MACE-MPA-0 (machine-learned potential) gives Ba2SrSnHf4O12 (space group I4/mmm) (remark: doubtful: the cell and its end members may not have kept one structure) an energy of mixing from BaSrHf2O6 and BaSnHf2O6 in the P4/mmm structure of 0.950 meV/atom.